DFT results

K2NiF4-type ZrBa2O4 was studied in r2SCAN, where its mass per unit volume equals 6.02 g/cm^3, its energy relative to competing phases equals -9 meV atom⁻¹ and its cohesive energy per atom equals 6.40 eV/atom.
Within r²SCAN+rVV10, Pb3Sb2Te2S4 (space group R-3m) is found to have a mass per unit volume of 6.75 g/cm^3, an energy relative to competing phases of 9 meV atom⁻¹ and a cohesive energy per atom of 3.38 eV/atom.
Within r2SCAN, BiAlCdTe (space group R3m) is found to have a mass per unit volume of 5.89 g/cm^3, an energy relative to competing phases of 2 meV atom⁻¹ and a cohesive energy per atom of 2.59 eV/atom.
Within r²SCAN+rVV10, RbTaWO6 (space group Imma) is found to have a mass per unit volume of 6.57 g/cm^3, an energy relative to competing phases of 7 meV atom⁻¹ and a cohesive energy per atom of 6.55 eV/atom.
B2 GaRu (space group Pm-3m) was studied in r²SCAN+rVV10, where its mass per unit volume equals 10.61 g/cm^3, its cohesive energy per atom equals 5.20 eV/atom and its electronic density of states at the Fermi level N(EF) equals 0.864 per eV per atom.
Within r2SCAN, GaCa2SbO6 (space group R-3) is found to have a mass per unit volume of 5.31 g/cm^3, an energy relative to competing phases of 22 meV atom⁻¹ and a cohesive energy per atom of 5.13 eV/atom.
Ti2ZrTe (space group Cmcm) was studied in r2SCAN, where its mass per unit volume equals 6.57 g/cm^3, its energy relative to competing phases equals 4 meV atom⁻¹, its cohesive energy per atom equals 4.85 eV/atom and its electronic density of states at the Fermi level N(EF) equals 0.59 per eV per atom.
Within r2SCAN, Zn3CdSr2 (space group Cm) is found to have a mass per unit volume of 5.40 g/cm^3, an energy relative to competing phases of 13 meV atom⁻¹, a cohesive energy per atom of 1.78 eV/atom and an electronic density of states at the Fermi level N(EF) of 0.55 per eV per atom.
Fe4Mn4CaBa7O24 (space group R3m) was studied in r2SCAN, where its mass per unit volume equals 6.36 g/cm^3, its energy relative to competing phases equals 106 meV atom⁻¹, its cohesive energy per atom equals 5.24 eV/atom and its electronic density of states at the Fermi level N(EF) equals 0.09 per eV per atom.
Within vdW-DF-cx, Sb4O16NP3 (space group Cm) is found to have a mass per unit volume of 4.27 g/cm^3 and an energy relative to competing phases of 119 meV atom⁻¹.
Within r2SCAN, Al3Fe4 (space group P1) is found to have a mass per unit volume of 5.70 g/cm^3, an energy relative to competing phases of 59 meV atom⁻¹, a cohesive energy per atom of 4.38 eV/atom and an electronic density of states at the Fermi level N(EF) of 0.52 per eV per atom.
Within r2SCAN, Ga3IrY4 (space group Pmm2) is found to have a mass per unit volume of 6.77 g/cm^3, an energy relative to competing phases of 36 meV atom⁻¹, a cohesive energy per atom of 4.79 eV/atom and an electronic density of states at the Fermi level N(EF) of 0.77 per eV per atom.